{"formula": "α-cristobalite SiO2(101) with single silanols (one OH per surface Si) at 4.9 per nm²", "case": "reaction O-H* + V(NMe2)4 → O-V(NMe2)3* + HNMe2 (first ligand exchange), A = 1.63 nm² per surface cell", "xc": "r2SCAN+rVV10", "remark": "this method missed its lab check on barriers; a lower path may exist", "activation energy from the adsorbed state [eV]": 0.10, "ETS − E(separated reactants) [eV]": -0.88, "barrier for the back reaction of the adsorbed products [eV]": 0.42, "energetic span of the reaction path, desorption included (largest rise from any state to a later one) [eV]": 0.30}
{"formula": "cubic Y2O3", "sg": "Ia-3", "case": "Sc on Y's site, charge +1, spin 1/2, on the Y site with 6 O at a mean 2.28 Å, about C1 symmetry, nucleus: O with 4 Y at 2.22 to 2.40 Å, 2.88 Å from the atom with the most spin", "xc": "HSE", "site-projected net spin of p character (PAW sphere) [electrons]": 0.076}
{"formula": "Al(C2H5)3 adsorbed on Al/Sc-terminated Al3Sc(111) precovered with 2.5 acac per nm²", "case": "2.03 nm² cell, acac: acetylacetonate", "xc": "RPBE//rev-vdW-DF2", "remark": "the same calculation in rev-vdW-DF2 missed its lab check on clean surfaces; the clean surface's cell may differ in width", "ΔE_ads relative to the clean surface (positive = weaker adsorption) [eV]": 1.17}
{"formula": "unsupported 6-cation-layer slab model of the rutile (P42/mnm) TiO2 (110) surface", "case": "bare 2×1 supercell of 38 Å² with 2 Dy substituting for Ti and 1 O vacancy, dopants in cation layer 2 from the surface", "xc": "r2SCAN+rVV10", "remark": "not checked against measurements", "mean CN_eff(Dy)": 6.7, "mean Dy–ligand bond length [Å]": 2.298, "mean net atomic charge of Dy from Bader analysis [e]": 2.12, "shortest interatomic distance d(Dy–Dy) [Å]": 4.04, "minimum Dy–oxygen vacancy separation [Å]": 1.05, "average change in bond vectors far from the dopants [Å]": 0.03}
{"formula": "non-crystalline Ga-Zn oxide of metal composition Ga:Zn = 1:2", "case": "O atom (bonded to 4 Zn; 2.81 Å from the defect) at an O vacancy (charge 0; the missing O was bonded to 1 Ga and 3 Zn; nearest metals Zn at 1.4 Å, Ga at 1.7 Å, Zn at 1.9 Å, Zn at 2.4 Å and Zn at 3.4 Å)", "xc": "r²SCAN", "remark": "not checked against measurements; a learned potential made the glass; with the core hole its sign may differ", "O 1s binding energy shift in the initial-state approximation, relative to the O mean in the pristine film [eV]": -0.12, "O 1s BE shift (initial state only, same atom, defective minus pristine) [eV]": 0.31}
{"formula": "isolated system of one neutral lutetium atom and one neutral rhenium atom", "case": "zero of energy at infinitely separated atoms, lowest electronic state obtained", "xc": "scalar-relativistic PBE0", "remark": "not checked against measurements", "interaction energy at a separation of 0.4 Å [eV]": 10119.3, "interaction energy at a separation of 0.45 Å [eV]": 7052.7, "interaction energy at a separation of 0.5 Å [eV]": 4960.7, "interaction energy at a separation of 0.6 Å [eV]": 2519.8, "interaction energy at a separation of 0.7 Å [eV]": 1346.9, "interaction energy at a separation of 0.8 Å [eV]": 756.6}
{"formula": "the reaction HCHO* → HCO* + H* on Si-terminated HfSi(210) (axes b < c < a)", "xc": "harmonic transition-state theory on RPBE//rev-vdW-DF2", "log10(kf/s⁻¹) at 200 °C": 5.6, "log10(kf/s⁻¹) at 300 °C": 7.0, "log10(kf/s⁻¹) at 400 °C": 8.0, "log10 of the site-normalized backward rate constant in s⁻¹ at unit coverages, 300 °C": 8.8, "log10 of the fraction of gas-phase collisions with the surface that lead to reaction at 300 °C": -0.4}
{"formula": "a-Ru36W54C10", "case": "structure obtained by quenching the liquid", "xc": "GGA-PBEsol", "remark": "a learned potential made the glass", "volumetric mass density [g/cm³]": 16.1}